| compound | symmetry | system | method | remark | result |
|---|---|---|---|---|---|
| HfZrO4 | Pc | Sr substituting for Hf complexed with C substituting for O, ferroelectric orthorhombic phase with alternating (001) planes of Hf and Zr, q = -2, at the O site neighboring 2 Hf at 2.12–2.24 Å and 2 Zr at 2.15–2.26 Å | DFT-r2SCAN | such values missed their lab check, which had only other elements; the frozen core may make Hf's shifts 10 to 20% too large | Hf 4f binding energy shift relative to defect-free bulk in the initial-state approximation (single atom 2.6 Å from the defect centre) -0.96 eV |
| baddeleyite-type HfO2 | - | Sn substituting for Hf complexed with N substituting for O, +1 charge state, on the oxygen site with 3 hafnium neighbors between 2.04 and 2.14 Å | DFT-r2SCAN | such values missed their lab check, which had only other elements; the frozen core may make Hf's shifts 10 to 20% too large | Hf 4f binding energy shift relative to defect-free bulk in the initial-state approximation (single atom 2.8 Å from the defect centre) -0.07 eV; Hf 4f binding energy shift relative to defect-free bulk in the initial-state approximation (single atom 3.0 Å from the defect centre) 0.19 eV; Hf 4f binding energy shift relative to defect-free bulk in the initial-state approximation (single atom 3.7 Å from the defect centre) 0.35 eV |